First-principles data

## ZnCuPd [I4mm]
DFT (PBEsol) results
volume: 13.0 Å³/atom

## Sc2InAlN4 [Cmmm], -2% biaxial strain in the (100) plane
DFT (PBEsol) results
theoretical band gap: 0.71 eV

## PbCdSn2Se4 [P2/m], +1.6% biaxial strain in the (001) plane
WC results
volume: 26.2 Å³/atom

## Sn2Si2CGe3 [Cm]
DFT (r2SCAN) results
theoretical band gap: 0.00 eV

## SnGe5N8 [Pm]
hybrid DFT (HSE06) results
formation energy: 0.02 eV/atom

## SnIn2S [I-42d], +1.5% biaxial strain in the (001) plane
PET-OMat-S (machine-learned potential) results
energy relative to the unstrained cell: 1.898 meV/atom
mean in-plane stress, positive in tension: 0.628 GPa

## NbSi3C4 [R3m]
GFN1-xTB (tight binding) results
density of states within about 0.2 eV of the Fermi level: 0.587 states/eV per atom

## Hf4Se4Te3S [P3m1]
rVV10 results
volume: 27.8 Å³/atom